Simulation summary

With rev-vdW-DF2//r²SCAN+rVV10, we obtain for the reaction Fe* + 2 Cl* + pyridine(g) → Fe vacancy + FeCl2(py)(g) (py = pyridine) at a top Fe atom (originally bonded to 5 Cl) on FeCl2(10-14) (1.50 nm² cell) (remark: not checked against measurements; includes a rearrangement of the surface; its electronic state is in doubt; the vacancy's form may be peculiar to r2SCAN+rVV10) an overall reaction energy per atom removed of 0.17 eV.

With RPBE, we obtain for ruthenium metal [Fm-3m, no. 225] (under (110)[1-10] shear, all other stress components relaxed) (remark: past the first instability in r2SCAN) a Cauchy shear stress τ under 29.8% shear deformation of 24.9 GPa and a Cauchy shear stress τ under 31.5% shear deformation of 22.2 GPa.

Calculations on Ti at the Σ3(112)[1-10] symmetric tilt GB in fcc Rh (substituted for Rh, areal solute concentration 5.65 atoms/nm²) with r²SCAN + Landauer transport (remark: this method missed its lab check on pure metals' clean boundaries; may not be converged) yield an increase in resistance-area product over the clean boundary of 0.204 fΩ m², a RA of 0.572 fΩ m², a mean electron reflection probability of 56.9 % and an area-normalized Landauer conductance of 0.9962 ×10¹⁵ S/m².

With rev-vdW-DF2, we obtain for the band of the O-H stretch of hydrogen-bonded OH bonded to Si (one mode per cell) at the reacting site after the step B-O-H* + HfCl4 → B-O-HfCl3* + HCl (earlier: BCl3 binds at O-H and loses Cl as HCl, then H2O replaces the grafted group's Cl with OH, releasing HCl (twice)) on SiO2(101) (α-cristobalite, 4.9 single silanols/nm²) (lateral cell size 1.6 nm²) (remark: not checked against measurements; the product may have lower forms) a surface-normal component of the infrared intensity per cell of 220 km/mol.

Calculations on Tc substituting for In in c-indium sesquioxide (charge +2, spin 1, on the In site with 6 O at a mean 2.19 Å, about C2 symmetry, nucleus: In with 6 O at 2.10 to 2.37 Å, 3.41 Å from the atom with the most spin, mean of 2 alike) with r²SCAN on HSE06 geometries yield a quadrupolar coupling constant CQ of ¹¹⁵In of -78.5 MHz and a Voronoi spin population of the atom of 0.005 electrons.

With ωB97M-V//ωB97X-D3(BJ), we obtain for Ru(CH2CHCHCH2)(CO)2 + N2O → RuO(CH2CHCHCH2)(CO)2 + N2 (O transfer, gas phase) (remark: this method missed its lab check on transition metals' reaction enthalpies) a reaction enthalpy ΔHr (298 K) of -97.8 kJ mol⁻¹, a reaction free energy ΔG at 100 °C and 1 bar of -103.7 kJ mol⁻¹, a reaction free energy ΔG at 200 °C and 1 bar of -105.1 kJ mol⁻¹, a reaction free energy ΔG at 300 °C and 1 bar of -106.6 kJ mol⁻¹ and a reaction free energy ΔG at 400 °C and 1 bar of -108.0 kJ mol⁻¹.

With r²SCAN, we obtain for an O atom (bonded to 1 In and 3 Zn; 3.09 Å from the defect) at an O vacancy (charge 0; the missing O was bonded to 3 In and 2 Zn; nearest metals Zn at 1.6 Å, In at 1.9 Å, In at 2.4 Å, Zn at 2.4 Å and In at 2.7 Å) in amorphous indium zinc oxide with an atomic In:Zn ratio of 1:2 (remark: such values missed their lab check; a learned potential made the glass; includes a lasting rearrangement of the glass) an electric quadrupole coupling constant C_Q of the O-17 nucleus of -1.80 MHz and an EFG tensor asymmetry of 0.81.

With PBEsol on HSE06 geometries, we obtain for Si substituting for Zr paired with Nb substituting for Zr in monoclinic zirconium oxide (charge -1, spin 1, about C1 symmetry, nucleus: Nb with 7 O at 2.15 to 2.30 Å, part of the defect and with the most spin) a Voronoi spin population of the atom of 1.291 electrons.

With DD-r²SCAN, we obtain for Fe substituting for Ti in anatase (titania) (total spin moment of 4 μB in the 0 charge state and 5 μB in the -1 charge state) (remark: the host also self-traps holes; from an extrapolated curve; such barriers missed their lab check, and real ones can be far lower) a height of the crossing point above the initial-state minimum in the configuration coordinate diagram, hole capture at q = -1 of 0.01 eV.

With ωB97X-D3(BJ), we obtain for gaseous Mg(SiMe3)2⁺ (doublet, cation of: bis(trimethylsilyl)magnesium) a zero-point energy correction of 6.078 eV.

With r²SCAN+rVV10, we obtain for HBr adsorbed on fluorinated bixbyite Y2O3(111) with 9.3 F per nm² (intact molecule, surface coverage 0.52 nm^-2) (remark: not checked against measurements; partly dissociated, with a bond stretched by over 18%; one of several forms of this termination; at best metastable, as a reacted form is lower in r2SCAN+rVV10; a bond of the surface opens) an energy of adsorption, negative when adsorption is favorable of -0.57 eV.

Calculations on one NH3 molecule in a-GeO2 (at one cell's bottleneck, in a ring of 11 Ge and 11 O atoms, centred 2.21 Å from the nearest atom of the undisturbed glass, closest contact H to O 1.84 Å) with r²SCAN on r²SCAN+rVV10 geometries (remark: not checked against measurements; a learned potential made the glass; a lower path may be missing) yield a permeation barrier (highest point on the lowest-barrier path through the glass, relative to the free gas) of 0.44 eV and an activation energy for diffusion, from the most stable site to the top of the easiest path through the glass of 1.41 eV.

Calculations on an N atom (bonded to 2 C and Hf; one of 2 alike) of intact adsorbed Hf(NMe2)4 on a-HfO2 (6.7 F/nm²) (surface concentration Γ = 0.84 nm⁻²) with PBEsol ΔSCF on r²SCAN+rVV10 geometries (remark: not checked against measurements; one small patch, and a learned potential made the glass; the surface is metastable, as it has a lower form) yield a N 1s binding energy shift relative to N bonded to 2 C and one Hf in gas-phase TDMAH of 0.77 eV.

Calculations on wurtzite AlN co-doped with Be (8.33% of cation sites) and Si (8.33% of cation sites) (σ = 0, Al40Be4Si4N48 SQS (one configuration), homogeneous P reversal, wurtzite → h-BN-like → inverted wurtzite) with PBEsol (remark: not checked against measurements) yield a ΔEsw (switching barrier) of 206.2 meV per formula unit, an energy of the switched state referenced to the as-built state, dopants staying on the same sites of -2.0 meV per formula unit and a spontaneous polarization Ps (half the switched charge along c) of 136.7 μC cm⁻².

With r²SCAN with HSE06 band edges, we obtain for Pd substituting for Y in YAl3N4 [Cm, no. 8] (atomically ordered alloy) (remark: less sure for a partly filled d or f shell; a charge may not be stable; an unsure finite-size correction; the carriers may be the host's own; the host's gap may be too narrow) a triple donor level (+3/+2) above Ev of 0.18 eV and a triple donor level (+3/+2) below Ec of 3.53 eV.

Calculations on an O vacancy with added F near the interface of amorphous ZrO2 on amorphous Al2O3 (0.6 Å into the amorphous ZrO2 from interface 1) with r²SCAN (remark: one site in one model; shallow levels aren't counted) yield a stable charge state q for any EF in the a-ZrO2 gap of 1 e.

Calculations on interstitial H near the Al2O3/Ge(001) interface (0.7 Å into the amorphous Al2O3 from interface 1, the upper (001) face of Ge against Al2O3, bonded to 1 O at charge +1, bonded to 1 O at charge -1) with HISS (remark: one site in one model; includes a wider rearrangement of the stack; the H stays a proton, with its electrons on the stack's own atoms; its depth differs with its charge; the same calculation in HSE06 missed its lab check) yield an ε(+1/-1) − E_VBM, Ge of 0.58 eV.

Calculations on W/Hf(0001) (single adatom) with PBEsol (remark: the same calculation in r2SCAN+rVV10 missed its lab check on barriers; the search for paths was incomplete; a lower route may have been missed; functionals disagree on its spin) yield a ΔE_hop, easy direction of 0.282 eV.

Calculations on the fourth transition state in the aqueous cleavage of the Si-P bond of SiF3-PH2 (a cluster model of phosphorus-doped silicon) by HF2⁻ (3 further explicit waters, etchant at 1 mol/L, associative path; at this point: Si-P breaks) with B3LYP-D4/C-PCM yield a length of the Si–P bond to the leaving group of 3.571 Å and a magnitude of the imaginary wavenumber of 48 1/cm.

Calculations on Al(dmap)(CH3)2 adsorbed on Al-terminated NiAl(100) (dmap: 1-dimethylamino-2-propoxide) with optB88-vdW//rev-vdW-DF2 (remark: the same calculation in rev-vdW-DF2 missed its lab check; some starts fell apart, so it may be short-lived) yield an Ead (negative = bound) of -2.32 eV and an energy of formation from Al(s), CH4(g), H2O(g), NH3(g) and H2(g) of 1.59 eV.

With RPBE on rescaled r²SCAN geometries, we obtain for one additional Br atom incorporated in an amorphous Ti42Si8N50 matrix (in one cell, at the highest saddle of the easiest endless path, with nearby atoms Ti 2.33, Si 2.39, Ti 2.49, Ti 2.55, N 2.60, N 2.65, N 2.66 Å away, without zero-point energy) (remark: not checked against measurements; the glass itself settled at a site, which makes this unsure; a most stable site has a host atom moved to another place, and a lower one may have been missed; an unconverged hop may be higher; for H in metallic glasses such barriers are mostly above the measured ones; a learned potential made the glass) a diffusivity activation energy (Ea) of 4.40 eV.

Calculations on the band of the C-H stretch of CH bonded to three Si (one mode per cell) at the reacting site after the step AsH3(g) → AsH2* + H* (at the two atoms of one dimer (bare Si and bare C)) on bare Si(001)-2×1 (lateral cell size 2.4 nm²) with r²SCAN+rVV10 (remark: the product may have lower forms) yield an average length of the bonds undergoing the stretching vibration of 1.100 Å and a Cartesian spring constant between the bonded atoms along the internuclear axis of 29.7 eV/Å².

Calculations on the reaction Hf* + F* + HNMe2(g) → Hf(NMe2)* + HF(g) at a top Hf atom (originally bonded to 6 F) on (-111)-oriented HfF4 surface (lateral cell area of 1.78 nm²) with RPBE//r²SCAN+rVV10 (remark: not checked against measurements) yield a reaction energy ΔE for taking up the ligand of 1.20 eV.

Calculations on the reaction CH3* → CH2* + H* (decomposition of an adsorbed fragment; the group's H moves to a surface C atom that is bonded to its site) at two bonded surface atoms (C-CH3 and bare C) on otherwise H-covered diamond(110) (1.07 nm² cell) with r²SCAN+rVV10 yield a d_H–C (newly formed bond, final state) of 1.09 Å.